Computed values

Hf2Zr4Ti (C2/m) by r²SCAN → elastic constant (C46) -14.1 GPa
ZrNb3Co8 (P3m1) by r²SCAN → elastic constant (C11) 283 GPa, elastic constant (C12) 158 GPa, elastic constant (C13) 141 GPa, elastic constant (C33) 288 GPa, elastic constant (C44) 47.7 GPa, elastic constant (C14) 4.7 GPa
nickel tungstate (P2/c) by r2SCAN+U → elastic constant (C11) 245 GPa, elastic constant (C12) 130 GPa, elastic constant (C13) 122 GPa, elastic constant (C22) 269 GPa, elastic constant (C23) 120 GPa, elastic constant (C33) 331 GPa
Sc4SiAsSe2 (P2/m) by r²SCAN → elastic constant (C46) 15.3 GPa
LaPdTl (P-62m) by r²SCAN → elastic constant (C11) 108 GPa, elastic constant (C12) 63.5 GPa, elastic constant (C13) 67.8 GPa, elastic constant (C33) 98.1 GPa, elastic constant (C44) 35.7 GPa
Ba2Ta2O7 (Imma) by r²SCAN → elastic constant (C44) 101 GPa, elastic constant (C55) 73.3 GPa, elastic constant (C66) 107 GPa
C22H24N4O4Zn (P-1) by r2SCAN+rVV10 → elastic constant (C44) 6.7 GPa, elastic constant (C55) 15.6 GPa, elastic constant (C66) 8.7 GPa, elastic constant (C14) -1.3 GPa, elastic constant (C15) -14.3 GPa, elastic constant (C16) 5.3 GPa
C16H8O8Th (C2/c) by r2SCAN+rVV10 → elastic constant (C11) 105 GPa, elastic constant (C12) 34.7 GPa, elastic constant (C13) 21.1 GPa, elastic constant (C22) 43.7 GPa, elastic constant (C23) 5.6 GPa, elastic constant (C33) 26.5 GPa
Pt9ZnGa2 (P4/mmm) by r²SCAN → elastic constant (C11) 317 GPa, elastic constant (C12) 202 GPa, elastic constant (C13) 200 GPa, elastic constant (C33) 316 GPa, elastic constant (C44) 100 GPa, elastic constant (C66) 103 GPa
BaCa2Ge4 (Immm) by r²SCAN → elastic constant (C44) 31.8 GPa, elastic constant (C55) 27.8 GPa, elastic constant (C66) 41.3 GPa
CaNiRh2C (P4/mmm) by r²SCAN → elastic constant (C11) 320 GPa, elastic constant (C12) 128 GPa, elastic constant (C13) 118 GPa, elastic constant (C33) 261 GPa, elastic constant (C44) 64.5 GPa, elastic constant (C66) 77.4 GPa
Nb4Co5Bi5 (I-4) by r²SCAN → elastic constant (C11) 231 GPa, elastic constant (C12) 89.6 GPa, elastic constant (C13) 83.0 GPa, elastic constant (C33) 247 GPa, elastic constant (C44) 61.6 GPa, elastic constant (C66) 64.3 GPa
Fe2Si3 (P-3m1) by r²SCAN → elastic constant (C11) 392 GPa, elastic constant (C12) 151 GPa, elastic constant (C13) 123 GPa, elastic constant (C33) 459 GPa, elastic constant (C44) 102 GPa, elastic constant (C14) -18.2 GPa
YMgAgGa (F-43m) by r²SCAN → elastic constant (C11) 97.1 GPa, elastic constant (C12) 57.5 GPa, elastic constant (C44) 41.7 GPa
TlAlV2O8 (C2/m) by r²SCAN → elastic constant (C11) 122 GPa, elastic constant (C12) 74.6 GPa, elastic constant (C13) 51.6 GPa, elastic constant (C22) 236 GPa, elastic constant (C23) 71.5 GPa, elastic constant (C33) 150 GPa
ilmenite-type potassium metaantimonate by r²SCAN → elastic constant (C11) 182 GPa, elastic constant (C12) 85.3 GPa, elastic constant (C13) 29.6 GPa, elastic constant (C33) 96.5 GPa, elastic constant (C44) 25.7 GPa, elastic constant (C14) 5.4 GPa